Computed values

Crystal & Symmetry & System & Method & Remark & Result \\
\hline
(101) surface of α-cristobalite SiO$_2$ with 4.9 Q³ silanols/nm² & - & band of the antisymmetric C-H stretch of CH3 bonded to Si (6 modes per cell) at the reacting site before the step O-SiMe3* + WF6 → O-WF5* + SiMe3F (earlier: SiMe3(NMe2) binds at O-H and loses NMe2 as HNMe2), cell area 1.6 nm² & PBEsol & such values missed their lab check in r2SCAN+rVV10 & intensity-weighted average harmonic wavenumber 3036 cm⁻¹ \\
a-InGaO (In:Ga = 1:2) & - & In atom (bonded to 6 O; to 5 O without the defect; 2.52 Å from the defect) at interstitial H (charge -1; as a hydroxyl; nearest metals In at 2.5 Å, In at 2.5 Å, Ga at 2.5 Å, Ga at 2.6 Å and In at 2.6 Å) & r2SCAN & not checked against measurements; a learned potential made the glass; metals trap two of the electrons, and in HSE06 such forms are almost never as stable as charge +1; without the cell's charged background, about 0.2 eV higher per unit of positive charge; with the core hole its sign may differ & initial-state contribution to the In 1s binding energy shift from the average over In atoms in the defect-free film -0.10 eV; initial-state chemical shift of the In 1s XPS binding energy from the same atom's defect-free value -0.52 eV \\
F diffusion along the coincidence interface of Rh(111) with N-terminated wurtzite AlN(000-1) & - & coincidence-site match of 4:3 surface cells, θ = 30°, AlN strain -0.1%, -0.1% & RPBE & the same calculation in r2SCAN missed its lab check; an idealized interface & E$_m$ of the F–vacancy complex on Rh sites, ∥ [$\bar{1}$01] 1.47 eV; E$_m$ of the F–vacancy complex on Rh sites, ∥ [1$\bar{2}$1] 1.47 eV \\
cubic ordered ZnSe$_{0.25}$S$_{0.75}$ & P$\bar{4}$3m & point defect Al$_\text{i}$, alloy with an ordered atomic arrangement & r²SCAN with HSE06 band edges & a lower state may be missing; the guest may have taken a host atom's site & zero-phonon line energy E$_{ZPL}$ for capture of a hole by the defect with charge +1 1.67 eV; Franck-Condon shift d$_{FC}$ for capture of a hole by a center of charge +1 0.56 eV; average phonon energy ⟨ħω⟩ for hole trapping at a defect of charge +1 37 meV; lower bound on the Huang–Rhys factor S for hole capture in charge state +1 15.0; classical barrier ΔE$_b$ for non-radiative hole capture in the +1 charge state 0.55 eV; emission linewidth at 300 K for hole capture by the +1 charge state 0.43 eV \\
m-hafnium oxide & - & Sn$_\text{Hf}$-Mg$_\text{Hf}$ pair, charge -1, spin 1/2, about C1 symmetry, nucleus: O with 2 Hf at 1.98 to 2.01 Å and 1 Mg at 2.13 Å, 2.73 Å from the atom with the most spin & PBEsol on HSE06 geometries & this charge is never the stable one & ¹⁷O isotropic hyperfine coupling constant -4.68 MHz; electron–nuclear dipolar coupling constant T for ¹⁷O (A∥ = A$_{iso}$ + 2T) -12.2 MHz; C$_Q$(¹⁷O) 1.53 MHz; Voronoi spin population of the atom 0.078 electrons \\
a-In–Ga–Zn–O with cation ratio In:Ga:Zn = 1:3:6 & - & O atom (bonded to 1 In, 2 Ga and 1 Zn; 3.92 Å from the defect) at an O vacancy holding one H (charge +1; as H on metal; the missing O was bonded to 3 In and 1 Zn; nearest metals In at 2.2 Å, In at 2.5 Å, Zn at 2.5 Å, In at 2.5 Å and In at 3.0 Å) & LAK on r²SCAN geometries & such values missed their lab check; a learned potential made the glass & C_Q(¹⁷O) -1.42 MHz \\
Mo_3 cluster on OH/H-terminated Si(100)-(2×1) (one OH and one H per dimer, all OH on the same side of the dimer row) & - & energetically lowest form found, including reactive binding to the surface & rev-vdW-DF2 & the same calculation in r2SCAN+rVV10 missed its lab check; may include a change of the surface itself; an atom lies within the surface; includes the cost of raising sunken adatoms to the surface; it reacts with the surface, and a lower structure may well be missing & average adatom–adatom binding energy per atom of the cluster, isolated-adatom reference (positive = attractive) 0.39 eV \\
beta-Si$_3$N$_4$ (10$\bar{1}$0) (clean surface) & - & intact adsorbed H2S, surface coverage 0.76 nm⁻² & r²SCAN on r²SCAN+rVV10 geometries & - & vacuum level with the adsorbate relative to that of the adsorbate-free surface -1.11 eV \\